{"formula": "VNbO5(010) surface", "sg": "Cm, #8", "case": "t_film = 3.7 Å", "xc": "DFT (PBEsol)", "VBM depth below vacuum [eV]": 6.86}
{"formula": "Ca4Cl5F3", "sg": "P-43m", "xc": "r2SCAN meta-GGA", "remark": "doubtful: it includes the strain energy of another functional's geometry", "E_mix (ref. CaF2 and CaCl2, both Fm-3m) [meV per atom]": 190.5}
{"formula": "SnSi2Ge3(100) surface", "sg": "I-4m2, #119", "case": "8.2-Å-thick slab passivated with hydrogen", "xc": "DFT (PBE)", "surface formation energy with respect to the bulk and H2 molecules [J m⁻²]": 0.263}
{"formula": "ordered Cd0.5Zn0.5O", "sg": "P3m1, #156", "case": "neutral V(Zn) defect (site 1 of 2), 32-atom supercell, referenced to the pure elements", "xc": "PBEsol+D3", "remark": "doubtful: it includes the strain energy of another functional's geometry", "energy of formation [eV]": 6.33}